Computed values

hydroxylated monoclinic HfO2(-111), with 2.3 terminal OH and 2.3 bridging OH per nm², O atom (bonded to C, and to Hf of the surface; O-C 1.16 Å, O-surface Hf 2.50 Å) of intact adsorbed Co(CO)3(NO), coverage 0.76 per nm²
functional: HSE06 ΔSCF on r2SCAN+rVV10 geometries
remark: not checked against measurements; a bond of the surface opens
core-level O 1s binding-energy shift (relative to O bonded to C in gaseous Co(CO)3(NO)): -1.61 eV

amorphous InGaZnO₄ quenched at 3 K/ps, O atom (neighbours Zn at 2.03 Å (which has 3 O), In at 2.15 Å (6 O), In at 2.16 Å (6 O), In at 2.31 Å (6 O); 2.64 Å from the defect) at an O vacancy with one H 2.2 Å away (charge -1; as H on metal; the missing O was bonded to 2 Ga and 1 Zn; the metals nearest to the vacant site are Ga at 1.6 Å, Ga at 1.6 Å, Zn at 2.1 Å, Ga at 3.2 Å and Zn at 3.4 Å)
functional: r2SCAN ΔSCF
remark: not checked against measurements; a learned potential made the glass; metals trap two of the electrons, and in HSE06 such forms are almost never as stable as charge +1; without the cell's charged background, about 0.2 eV higher per unit of positive charge
core-level O 1s binding-energy shift (relative to its element's mean in the defect-free film): -0.69 eV

ZrSiO₄ (space group I4₁/amd), La replacing Zr neighboring a H interstitial defect (La(Zr)–Hᵢ), charge 0, atom: O with 1 Si at 1.60 Å, 1 Zr at 2.17 Å and 1 La at 2.30 Å, 2.3 Å from the defect
functional: HSE06 ΔSCF on r2SCAN geometries
remark: such values missed their lab check
core-level O 1s binding-energy shift (relative to the perfect crystal): -0.40 eV

SiO2 on Si(001), O atom (bonded to 1 H at 1.00 Å and 1 Si at 1.59 Å with an angle of 117°; 3.3 Å from the defect's centre; 4.0 Å into the amorphous SiO2 from the interface) at a Si dangling bond (backed by three O) with added S (charge -1; 2.9 Å into the amorphous SiO2 from the interface) in a stack
functional: PBEsol ΔSCF on HSE06 geometries
remark: atoms' shifts narrowly missed their lab check; one small model of the interface
core-level O 1s binding-energy shift (relative to the mean line inside the amorphous SiO2 without the defect): -1.76 eV
initial-state part of the O 1s shift (relative to the mean line inside the amorphous SiO2 without the defect): -1.55 eV
final-state (screening) part of the O 1s shift (relative to the mean line inside the amorphous SiO2 without the defect): -0.21 eV

amorphous In-Zn mixed oxide with a molar In-to-Zn ratio of 2:1, O atom (neighbours Zn at 2.04 Å (which has 4 O), In at 2.12 Å (5 O), In at 2.31 Å (5 O); 2.66 Å from the defect) at interstitial H (charge -1; as H on metal; nearest metals In at 1.9 Å, In at 2.0 Å, In at 2.2 Å, In at 3.0 Å and Zn at 3.3 Å)
functional: LAK ΔSCF on r2SCAN geometries
remark: not checked against measurements; a learned potential made the glass; usually not the lowest form at this charge; includes a lasting rearrangement of the glass; without the cell's charged background, about 0.2 eV higher per unit of positive charge
core-level O 1s binding-energy shift (relative to its element's mean in the defect-free film): -0.76 eV

nitrided 4H-SiC(112̄0)/SiO₂ stack, O atom (bonded to 2 Si at 1.64 Å with an angle of 123°; 5.8 Å from the defect's centre; 3.8 Å into the amorphous SiO2 from the other interface) at interstitial H (charge +1; 3.1 Å into the amorphous SiO2 from the interface) in a stack
functional: PBEsol ΔSCF on HSE06 geometries
remark: atoms' shifts narrowly missed their lab check; one small model of the interface
core-level O 1s binding-energy shift (relative to the mean line inside the amorphous SiO2 without the defect): 0.56 eV
initial-state part of the O 1s shift (relative to the mean line inside the amorphous SiO2 without the defect): 0.59 eV
final-state (screening) part of the O 1s shift (relative to the mean line inside the amorphous SiO2 without the defect): -0.03 eV

pristine nickel (111) substrate, O atom (in C5MoO5; bonded to C and Mo) of reacted Mo(CO)6 (split into C5MoO5 (on Ni) and CO (on Ni)), θ = 1.20 nm⁻²
functional: RPBE ΔSCF on r2SCAN+rVV10 geometries
remark: not checked against measurements; other products may be lower
core-level O 1s binding-energy shift (relative to O bonded to C in gaseous hexacarbonylmolybdenum, after adding the adsorbate-free surface's work function): -3.61 eV

orthorhombic Hf0.5Zr0.5O2(100) on amorphous SiO2, O atom (bonded to 1 Si at 1.64 Å, 1 Hf at 2.16 Å and 1 Zr at 2.21 Å; 3.0 Å from the defect's centre; 0.1 Å into the orthorhombic Hf0.5Zr0.5O2 from the interface) at an O vacancy with added H (charge +1; 0.8 Å into the orthorhombic Hf0.5Zr0.5O2 from the interface) in a stack
functional: HSE06 ΔSCF
remark: atoms' shifts narrowly missed their lab check; one small model of the interface; the alloy is an ordered stand-in
core-level O 1s binding-energy shift (relative to the mean line inside the orthorhombic Hf0.5Zr0.5O2 without the defect): 0.82 eV

(0001) surface of β-Si₃N₄ with 6.0 F/nm² and 6.0 NH/nm², O atom (bonded to C and Al; accepting an H bond from N) of intact adsorbed AlMe2(OiPr), θ = 0.67 nm⁻²
functional: PBEsol ΔSCF on r2SCAN+rVV10 geometries
remark: not checked against measurements; at best metastable, as a reacted form is lower
core-level O 1s binding-energy shift (relative to O bonded to C and Al in gaseous AlMe2(OiPr)): -1.02 eV

amorphous In-Ga mixed oxide with a molar In-to-Ga ratio of 1:5, O atom (neighbours Ga at 1.85 Å (which has 4 O), Ga at 1.87 Å (5 O), Ga at 1.93 Å (5 O)), pristine structure from quench run 3
functional: LAK ΔSCF on r2SCAN geometries
remark: not checked against measurements; a learned potential made the glass
core-level O 1s binding-energy shift (relative to its element's mean in the defect-free film): 0.09 eV

bare TiN (100) substrate, O atom (in CH3O; bonded to C, and to Ti of the surface) of the adsorbed product of the step MeOH → OMe* + H* (MeOH dissociates at a bond to H), θ = 0.86 nm⁻²
functional: PBEsol ΔSCF on r2SCAN+rVV10 geometries
remark: not checked against measurements; the program warned about the relaxation's electronic state; the product may have lower forms
core-level O 1s binding-energy shift (relative to O bonded to H and C in gaseous MeOH, after adding the adsorbate-free surface's work function): -5.05 eV

α-cristobalite SiO2(101) with 4.9 single silanols per nm², O atom (bonded to C and Zr; accepting an H bond from O; one of 4 alike) of intact adsorbed Zr(OEt)4, coverage 0.61 per nm²
functional: PBEsol ΔSCF on r2SCAN+rVV10 geometries
remark: not checked against measurements
core-level O 1s binding-energy shift (relative to O bonded to C and Zr in gaseous Zr(OEt)4): 0.00 eV

Ru(0001) with one hcp-bound O atom per four top-layer Ru atoms (2×2 periodicity), O atom (bonded to S) of intact adsorbed MeSO3H, θ = 0.99 nm⁻²
functional: RPBE ΔSCF on r2SCAN+rVV10 geometries
remark: not checked against measurements; at best metastable, as a reacted form is lower
core-level O 1s binding-energy shift (relative to O bonded to S in gaseous MeSO3H, 1.43 Å from its heavy neighbour, after adding the adsorbate-free surface's work function): -1.34 eV

amorphous Al2O3 on amorphous In3GaZn2O8, O atom (bonded to 1 H at 0.97 Å, 1 Al at 1.96 Å and 2 In at 2.19 to 2.46 Å; bonded to the added H; 0.5 Å into the amorphous Al2O3 from the interface) at interstitial H (charge +1; 1.2 Å into the amorphous Al2O3 from the interface) in a stack
functional: HSE06 ΔSCF
remark: atoms' shifts narrowly missed their lab check; one small model of the interface; includes a wider rearrangement of the stack
core-level O 1s binding-energy shift (relative to the mean line inside the amorphous Al2O3 without the defect): 1.19 eV

a-In–Ga–Zn–O with cation ratio In:Ga:Zn = 3:1:1, O atom (neighbours Ga at 1.86 Å (which has 4 O), In at 2.06 Å (4 O), In at 2.18 Å (6 O)), pristine structure from quench run 5
functional: HSE06 ΔSCF on r2SCAN geometries
remark: not checked against measurements; a learned potential made the glass
core-level O 1s binding-energy shift (relative to its element's mean in the defect-free film): 0.09 eV

nitrided SiO₂ on Si₀.₇₅Ge₀.₂₅(110) pseudomorphically strained to Si, added O atom (bonded to 2 Si at 1.60 to 1.64 Å with an angle of 141°; 0.1 Å into the amorphous SiO2 from the interface) at an N dangling bond (backed by two Si) with O in place of the N (charge 0; 0.1 Å into the amorphous SiO2 from the interface) in a stack
functional: HSE06 ΔSCF
remark: atoms' shifts narrowly missed their lab check; one small model of the interface
core-level O 1s binding-energy shift (relative to the mean line inside the amorphous SiO2 without the defect): -1.06 eV

a-SiO₂-coated a-InGaZnO₄ (model structure 2), O atom (bonded to 1 Si at 1.58 Å and 1 In at 2.05 Å with an angle of 130°; 2.7 Å from the defect's centre; 1.7 Å into the amorphous SiO2 from the interface) at an O vacancy with added 2 F (charge 0; at the interface) in a stack
functional: PBEsol ΔSCF on HSE06 geometries
remark: atoms' shifts narrowly missed their lab check; one small model of the interface; includes this model's interface dipole
core-level O 1s binding-energy shift (relative to the mean line inside the amorphous InGaZnO4 without the defect): -0.53 eV
initial-state part of the O 1s shift (relative to the mean line inside the amorphous InGaZnO4 without the defect): -1.54 eV
final-state (screening) part of the O 1s shift (relative to the mean line inside the amorphous InGaZnO4 without the defect): 1.01 eV

amorphous Al₂O₃ surface at a coverage of 7.2 OH per nm², O atom (bonded to C and Si; one of 2 alike) of intact adsorbed (3-aminopropyl)triethoxysilane, θ = 0.45 nm⁻²
functional: PBEsol ΔSCF on r2SCAN+rVV10 geometries
remark: not checked against measurements; one small patch, and a learned potential made the glass; the surface is metastable, as it has a lower form
core-level O 1s binding-energy shift (relative to O bonded to C and Si in gaseous APTES): -0.04 eV

SiO2 on the polar faces of GaN, O atom (bonded to 3 Si at 1.76 to 1.79 Å; 2.4 Å from the defect's centre; 1.3 Å into the amorphous SiO2 from the interface at the N face (000-1) of GaN) at an O vacancy (charge +2; 2.7 Å into the amorphous SiO2 from the interface at the N face (000-1) of GaN) in a stack
functional: r2SCAN ΔSCF on HSE06 geometries
remark: atoms' shifts narrowly missed their lab check; one small model of the interface
core-level O 1s binding-energy shift (relative to the same atom without the defect): 2.77 eV

amorphous Al₂O₃ film on amorphous SiO₂, O atom (bonded to 3 Al at 1.75 to 1.88 Å; 4.2 Å from the defect's centre; 5.3 Å into the amorphous Al2O3 from the other interface) at interstitial H (charge +1; 5.1 Å into the amorphous Al2O3 from the interface) in a stack
functional: HSE06 ΔSCF
remark: atoms' shifts narrowly missed their lab check; one small model of the interface; includes a wider rearrangement of the stack
core-level O 1s binding-energy shift (relative to the same atom without the defect): 0.41 eV

amorphous In-Ga mixed oxide with a molar In-to-Ga ratio of 1:1, O atom (neighbours Ga at 1.86 Å (which has 4 O), Ga at 1.96 Å (4 O), In at 2.06 Å (6 O); 3.01 Å from the defect) at an O vacancy with one H 2.1 Å away (charge -1; as H on metal; the missing O was bonded to 2 In and 1 Ga; the metals nearest to the vacant site are Ga at 1.6 Å, In at 2.0 Å, In at 2.2 Å, In at 3.7 Å and Ga at 3.7 Å)
functional: r2SCAN ΔSCF
remark: not checked against measurements; a learned potential made the glass; it may ionize in a larger cell; metals trap two of the electrons, and in HSE06 such forms are almost never as stable as charge +1; without the cell's charged background, about 0.2 eV higher per unit of positive charge
core-level O 1s binding-energy shift (relative to its element's mean in the defect-free film): -0.50 eV

Ga₂O₃ in the amorphous state, O atom (neighbours Ga at 1.79 Å (which has 4 O), Ga at 1.88 Å (5 O), Ga at 1.99 Å (5 O); 1.44 Å from the defect) at an O vacancy (charge +2; the missing O was bonded to 3 Ga; nearest metals Ga at 1.6 Å, Ga at 2.1 Å, Ga at 2.2 Å, Ga at 3.1 Å and Ga at 3.3 Å)
functional: HSE06 ΔSCF on r2SCAN geometries
remark: not checked against measurements; a learned potential made the glass; includes a lasting rearrangement of the glass; without the cell's charged background, about 0.2 eV higher per unit of positive charge
core-level O 1s binding-energy shift (relative to its element's mean in the defect-free film): 0.26 eV

amorphous Al2O3 on amorphous InGaZnO4, O atom (bonded to 3 Al at 1.78 to 1.83 Å; 5.3 Å into the amorphous Al2O3 from the interface) in a stack
functional: r2SCAN ΔSCF on HSE06 geometries
remark: atoms' shifts narrowly missed their lab check; one small model of the interface
core-level O 1s binding-energy shift (relative to the mean line inside the amorphous Al2O3): 0.06 eV

ordered Hf₀.₅Zr₀.₅O₂ (space group Pc), N replacing O neighboring W replacing Hf (NO–WHf), polar orthorhombic phase, Hf and Zr in alternate (001) planes, charge +3, on the O site with 2 Hf at 2.04 to 2.13 Å and 1 Zr at 2.17 Å, atom: O with 1 N at 1.47 Å, 1 Hf at 2.20 Å, 1 W at 2.22 Å and 1 Zr at 2.41 Å, 1.5 Å from the defect
functional: HSE06 ΔSCF on r2SCAN geometries
remark: such values missed their lab check
core-level O 1s binding-energy shift (relative to the same site in the perfect crystal): 3.13 eV
core-level O 1s binding-energy shift (relative to the mean over O's sites in the perfect crystal): 2.89 eV

amorphous Ga-Zn mixed oxide with a molar Ga-to-Zn ratio of 5:1, O atom (neighbours Ga at 1.80 Å (which has 4 O), Ga at 1.82 Å (5 O), Zn at 2.09 Å (5 O); 3.04 Å from the defect) at an O vacancy (charge +2; the missing O was bonded to 3 Ga; nearest metals Ga at 2.6 Å, Ga at 2.7 Å, Ga at 2.8 Å, Ga at 3.0 Å and Ga at 3.4 Å)
functional: HSE06 ΔSCF on r2SCAN geometries
remark: not checked against measurements; a learned potential made the glass; without the cell's charged background, about 0.2 eV higher per unit of positive charge
core-level O 1s binding-energy shift (relative to its element's mean in the defect-free film): -0.54 eV

amorphous HfO2 on amorphous Al2O3, O atom (bonded to 2 Al at 1.85 to 2.04 Å and 1 Hf at 2.19 Å; 2.3 Å from the defect's centre; 1.2 Å into the amorphous Al2O3 from the interface) at an O vacancy (charge +2; 0.5 Å into the amorphous Al2O3 from the interface) in a stack
functional: r2SCAN ΔSCF on HSE06 geometries
remark: atoms' shifts narrowly missed their lab check; one small model of the interface; includes a wider rearrangement of the stack
core-level O 1s binding-energy shift (relative to the mean line inside the amorphous Al2O3 without the defect): 0.99 eV

amorphous In-Zn oxide (In:Zn = 1:5), O atom (neighbours Zn at 1.95 Å (which has 4 O), Zn at 2.02 Å (5 O), Zn at 2.06 Å (5 O), In at 2.29 Å (4 O); 2.26 Å from the defect) at an O vacancy with one H 4.0 Å away (charge -1; as H on metal; the missing O was bonded to 4 Zn; the metals nearest to the vacant site are In at 1.9 Å, Zn at 2.0 Å, Zn at 2.0 Å, Zn at 2.0 Å and In at 3.2 Å)
functional: LAK ΔSCF on r2SCAN geometries
remark: not checked against measurements; a learned potential made the glass; it may ionize in a larger cell; metals trap two of the electrons, and in HSE06 such forms are almost never as stable as charge +1; without the cell's charged background, about 0.2 eV higher per unit of positive charge
core-level O 1s binding-energy shift (relative to its element's mean in the defect-free film): -0.80 eV

rhombohedral perovskite LaAlO₃, Ca replacing La neighboring Si replacing Al (CaLa–SiAl), charge 0, atom: O with 1 Si at 1.80 Å, 1 Al at 1.98 Å, 3 La at 2.52 to 2.84 Å and 1 Ca at 2.72 Å, 1.8 Å from the defect
functional: HSE06 ΔSCF on r2SCAN geometries
remark: such values missed their lab check
core-level O 1s binding-energy shift (relative to the perfect crystal): 0.32 eV

monoclinic HfO2(001) on amorphous SiO2, O atom (bonded to 2 Si at 1.62 to 1.63 Å with an angle of 146°; 4.3 Å from the defect's centre; 3.6 Å into the amorphous SiO2 from the interface) at an O vacancy (charge +2; 6.2 Å into the amorphous SiO2 from the interface) in a stack
functional: r2SCAN ΔSCF on HSE06 geometries
remark: atoms' shifts narrowly missed their lab check; one small model of the interface; includes a wider rearrangement of the stack; atoms move off their sites; includes this model's interface dipole; not converged with the cell's size
core-level O 1s binding-energy shift (relative to the mean line inside the monoclinic HfO2 without the defect): 2.33 eV

amorphous HfO₂ film on amorphous InGaZn₄O₇, O atom (bonded to 1 H at 1.00 Å, 2 Zn at 2.04 to 2.05 Å and 1 In at 2.14 Å; bonded to the added H; 2.2 Å into the amorphous InGaZn4O7 from the interface) at an O vacancy with added 2 H (charge +4; 2.0 Å into the amorphous InGaZn4O7 from the interface) in a stack
functional: PBEsol ΔSCF on HSE06 geometries
remark: atoms' shifts narrowly missed their lab check; one small model of the interface; includes a wider rearrangement of the stack; the passivant doesn't stay bonded at the defect
core-level O 1s binding-energy shift (relative to the same atom without the defect): 2.20 eV
initial-state part of the O 1s shift (relative to the same atom without the defect): 1.50 eV
final-state (screening) part of the O 1s shift (relative to the same atom without the defect): 0.70 eV

a-In–Ga–Zn–O with cation ratio In:Ga:Zn = 1:4:1, O atom (neighbours Ga at 1.91 Å (which has 4 O), Ga at 1.92 Å (5 O), Ga at 2.02 Å (5 O), Zn at 2.04 Å (3 O); 2.34 Å from the defect) at an O vacancy holding two H (charge 0; as two H on metals; the missing O was bonded to 1 In, 1 Ga and 2 Zn; nearest metals Zn at 1.9 Å, Zn at 2.0 Å, In at 2.2 Å, Ga at 2.3 Å and Ga at 3.6 Å)
functional: LAK ΔSCF on r2SCAN geometries
remark: not checked against measurements; a learned potential made the glass; includes a lasting rearrangement of the glass
core-level O 1s binding-energy shift (relative to its element's mean in the defect-free film): 0.88 eV

a-In–Ga–Zn–O with cation ratio In:Ga:Zn = 2:1:1, O atom (neighbours Ga at 2.03 Å (which has 5 O), In at 2.11 Å (5 O), In at 2.14 Å (5 O), In at 2.24 Å (4 O); 2.49 Å from the defect) at an O vacancy holding one H (charge +1; as H on metal; the missing O was bonded to 3 In; nearest metals In at 1.9 Å, In at 2.1 Å, In at 2.3 Å, In at 3.1 Å and Ga at 3.3 Å)
functional: LAK ΔSCF on r2SCAN geometries
remark: not checked against measurements; a learned potential made the glass; without the cell's charged background, about 0.2 eV higher per unit of positive charge
core-level O 1s binding-energy shift (relative to its element's mean in the defect-free film): 0.32 eV